First-principles data

formula & symmetry & case & method & remark & result \\
\hline
BaPdC2O6 & #166 & - & r²SCAN & - & density of states within about 0.2 eV of the Fermi level 0.240 states/eV per atom \\
yttrium manganese cobalt silicide (Y2Mn3CoSi4) & #115 & - & PBEsol+SOC & - & calculated band gap 0.00 eV \\
Ba5Hf4O13 & I4/mmm & -2% uniaxial strain along [001] & r²SCAN & - & lattice constant a 4.180 Å; lattice constant c 37.66 Å; density 8.118 g/cm³; mean distance to the nearest neighbour 2.228 Å; shortest distance from Hf to its first shell of neighbours 2.044 Å; longest distance from Hf to its first shell of neighbours 2.090 Å \\
Ca2TeSO8 & P-4m2 & - & r²SCAN & - & formation energy -1.99 eV/atom \\
MnFeNi6 intermetallic & #123 & - & PET-OMat-S (machine-learned potential) & - & bulk modulus 170 GPa \\
Hf2Zr2S5Se3 & Pm & +3% shear strain between [100] and [010] & r2SCANh & - & calculated band gap 1.23 eV \\
ScCuAlSn intermetallic & #47 & - & HSE & - & formation energy -0.40 eV/atom \\
W2Ru2Cu3Ni & Fmmm & - & r²SCAN & - & calculated band gap 0.00 eV \\
PaRu2In intermetallic & #225 & - & PET-MAD-S 1.6 (machine-learned potential) & - & shear modulus (Hill average) 49.35 GPa; Young's modulus (Hill average) 134.2 GPa; elastic constant C11 209.1 GPa; elastic constant C12 133.8 GPa; elastic constant C44 59.17 GPa; Poisson's ratio (Hill average) 0.359 \\
BiSeI & #11 & - & LDA & - & median energy of the optical transitions 3.275 eV \\
Ti2Nb2WRu3 & P4/mmm & - & LDA & doubtful: it includes the strain energy of another functional's geometry & energy relative to the P4mm order with 17% unlike pairs 69.46 meV/atom \\
VNb2S3Se3 & #156 & - & r2SCAN+D3(BJ) & - & formation energy -1.05 eV/atom \\